First-principles data

formula, space group, functional, result
Cs3Cu2Cl5, Pnma, r2SCAN+rVV10 shifted to the HSE06 gap, RI at 589 nm (along a) 1.71; refractive index for 589 nm light polarised parallel to the b-axis 1.73; refractive index at 589 nm for light polarized along c 1.74
thallium indium iodide (TlInI2), Amm2, r2SCAN+rVV10, number of electrons in occupied 6s states per Tl atom 1.9; occupied Tl 6s band center relative to the valence band maximum -4.63 eV; number of electrons in occupied 6p states per Tl atom 1.0; number of electrons in occupied 5s states per In atom 1.8; occupied In 5s band center relative to the valence band maximum -3.03 eV; number of electrons in occupied 5p states per In atom 1.1
sodium thallium calcium fluoride (NaTlCaF6), P4_2nm, r2SCAN meta-GGA, splitting of the top two valence bands 0.00 eV
FeBa2O3Br, P4/nmm, r2SCAN+U+rVV10, bulk modulus 59 GPa